DFT results

Compound	Case	Method	Remark	Result
OH-terminated α-cristobalite SiO2(101) bearing 4.9 single Si–OH groups per square nanometer	C atom (in C2H6GaO3; bonded to 2 H, O and Ga) of the adsorbed product of the step O-GaMe2* + O3 → O-GaMe(CH2-OOOH)* (earlier: GaMe3 binds at O-H and loses Me as CH4), surface coverage 0.61 nm⁻²	PBEsol ΔSCF on r2SCAN+rVV10 geometries	its lab check passed, but had no case like this; the product may have lower forms	core-level C 1s binding energy (from the vacuum level of the adsorbate-free surface, calibrated to one measured line) 290.80 eV
Si(100)-(2×1), with one NH2 and one H on each dimer, and every NH2 on the same side of the row	C atom (in C9H24HfN3; bonded to 3 H and N; one of 3 alike) of the adsorbed product of the step N-H* + Hf(NEtMe)4 → N-Hf(NEtMe)3* + HNEtMe, coverage 0.85 per nm²	PBEsol ΔSCF on r2SCAN+rVV10 geometries	its lab check passed, but had no case like this; the product may have lower forms	core-level C 1s binding energy (from the vacuum level of the adsorbate-free surface, calibrated to one measured line) 289.62 eV
hydroxyl-covered monoclinic HfO2(-111) with OH densities of 2.3 nm⁻² (terminal) and 2.3 nm⁻² (bridging)	C atom (bonded to 3 H and Si; one of 2 alike) of intact adsorbed SiMe2(NMe2)2, surface coverage 0.76 nm⁻²	HSE06 ΔSCF on r2SCAN+rVV10 geometries	its lab check passed, but had no case like this	core-level C 1s binding energy (from the vacuum level of the adsorbate-free surface, calibrated to one measured line) 289.46 eV
adsorbate-free Ru(0001)	C atom (bonded to H, 2 C and Mg; one of 2 alike) of intact adsorbed MgCp2, surface coverage 0.99 nm⁻²	r2SCAN ΔSCF on r2SCAN+rVV10 geometries	its lab check passed, but had no case like this; partly dissociated, with a bond stretched by over 18%	core-level C 1s binding energy (from the Fermi level, calibrated to one measured line) 284.41 eV